Simulation summary

Task: estimate the r2SCAN+rVV10 result for a randomly mixed alloy of CdSe1−xTex (x = 0.9) in P63mc.
Answer: mean nearest neighbour distances (Cd–Se) 2.67 Å and mean nearest neighbour distances (Cd–Te) 2.82 Å

Q: What does r²SCAN give for a (001)-oriented La3Ni2Ge4 surface in C2/m (terminated by Ge over La)?
A: The outer atoms move out from slab middle (Ge) is -0.13 Å.

Task: estimate the r²SCAN result for a (10-10)-oriented La6NiGa2 surface in P-62m (terminated by a half-occupied layer of La2Ni over La).
Answer: outer atoms move out from slab middle (Ni) -0.59 Å

Q: What does HSE give for a pair made of substitutional carbon on the nitrogen site and substitutional carbon on the nitrogen site in AlN (remark: C_N–C_N(+3) may not be converged)?
A: The binding energy (positive if they attract) (C_N(+1) + C_N(+1) + h⁺ → C_N–C_N(+3)) is 3.12 eV.

Task: estimate the r²SCAN result for a (001)-oriented YRu4Sn6 surface in I-42m (terminated by 2 Sn over 2 Ru).
Answer: tensile surface stress averaged over directions 0.6 N/m

Q: What does r²SCAN give for a zirconium vacancy defect in ordered Hf0.5Zr0.5O2 in Pc (an ordered alloy) (remark: v_Zr can rearrange into a lower defect)?
A: The metastable transition level above valence band (-2/-3) is 1.13 eV and the metastable transition level above valence band (-3/-4) is 1.04 eV.

Task: estimate the HSE result for a pair made of substitutional aluminum on the gallium site and substitutional lithium on the gallium site in GaN (remark: shallow levels aren't counted).
Answer: highest stable charge 1 e and lowest stable charge -2 e

Q: What does r²SCAN give for B on C's site next to a vacancy of C in C in Fd-3m?
A: The binding energy (positive if they attract) (B_C(-1) + v_C(+2) → B_C–v_C(+1)) is 2.81 eV, the binding energy (positive if they attract) (B_C(-1) + v_C(+1) → B_C–v_C(0)) is 2.21 eV, the binding energy (positive if they attract) (B_C(-1) + v_C(0) → B_C–v_C(-1)) is 1.21 eV and the binding energy (positive if they attract) (B_C(-1) + v_C(-1) → B_C–v_C(-2)) is -0.77 eV.

Q: What does r2SCAN+rVV10 give for the (001) surface of DyCl3 in Cmcm (ending in Cl over DyCl)?
A: The outer atoms move out from slab middle (Cl) is 0.08 Å.

Q: What does r²SCAN give for a (10-10)-oriented Y3Mg3Ir2Pt surface in P-62m (terminated by Y over Ir)?
A: The work function is 3.01 eV.

Task: estimate the HSE result for a (11-1)-oriented Rb3BP2 surface in C2/c (terminated by Rb over P, from the bulk band edges).
Answer: ionization energy 3.20 eV

Task: estimate the r2SCAN with HSE06 band edges result for antisite selenium on the zinc sublattice in Zn3SeS2 in Cc (site 4a at 0.02 0.41 0.01).
Answer: unpaired electrons (charge +2) 0.00, unpaired electrons (charge +1) 1, unpaired electrons (charge 0) 0.00, unpaired electrons (charge -1) 1 and unpaired electrons (charge -2) 0.00

Q: What does r2SCAN with HSE06 band edges give for Si vacancy in 6H-SiC in P63mc (site 2b at 1/3 2/3 0.17)?
A: The transition level above valence band (+2/+1) is 1.44 eV, the transition level above valence band (+1/-1) is 1.92 eV, the transition level below conduction band (+1/-1) is 1.00 eV, the transition level above valence band (-1/-2) is 2.60 eV and the transition level below conduction band (-1/-2) is 0.32 eV.

Q: What does r2SCAN with HSE06 band edges give for a sulfur vacancy defect in CdZn2S3 in Cc (site 4a at 0.14 0.26 0.87) (remark: further charges may be stable)?
A: The zero phonon line (electron capture at charge +1) is 1.58 eV, the relaxation energy (electron capture at charge +1) is 1.09 eV, the mean phonon energy (electron capture at charge +1) is 13 meV, the lower bound on the Huang Rhys factor (electron capture at charge +1) is 84.7 and the classical barrier to nonradiative capture (electron capture at charge +1) is 0.06 eV.

Q: What does r²SCAN give for a (101)-oriented UGeS surface in P4/nmm (terminated by S over Ge)?
A: The moment within spheres of topmost atoms (U) is 2.31 μB.

Task: estimate the r2SCAN+U+rVV10 result for Co(HSeO3)2·2H2O in P21/c.
Answer: net moment 0.18 μB/atom

Q: What does r2SCAN with HSE06 band edges give for a strontium vacancy defect in SrGa2Ge2O8 in P21/c (in the growth that favours it most) (remark: further charges may be stable)?
A: The formation energy with Fermi level in mid gap is 3.93 eV.

Q: What does r²SCAN give for a (010)-oriented Au3SnP7 surface in P21/m (terminated by AuSnP over Au and, on the other side, terminated by Au over 2 P)?
A: The mean surface energy is 0.78 J/m² and the mean tensile surface stress averaged over directions is -0.1 N/m.

Task: estimate the r²SCAN result for a (110)-oriented SrSnF6 surface in Fm-3m (terminated by 2 F over SrSnF2).
Answer: calculated gap at face 5.05 eV

Task: estimate the r2SCAN+rVV10 result for Bi3SnS6 in P21/m.
Answer: calculated layer band gap 0.00 eV

Task: estimate the r²SCAN result for a (110)-oriented La5Ge6 surface in Cmmm (terminated by Ge over La, Ge and La).
Answer: outer atoms move out from slab middle (Ge) -0.06 Å

Task: estimate the r²SCAN result for a (100)-oriented Dy2CuGe6 surface in Amm2 (terminated by Dy2Ge2 over CuGe4).
Answer: work function 3.74 eV

Q: What does r²SCAN give for the (201) surface of Sc2Ni2In in P4/mbm (ending in Ni over Sc)?
A: The work function is 3.80 eV.

Q: What does r²SCAN give for a (0001)-oriented TlAgO2 surface in R-3m (terminated by a half-occupied layer of Ag over O)?
A: The work function is 4.18 eV.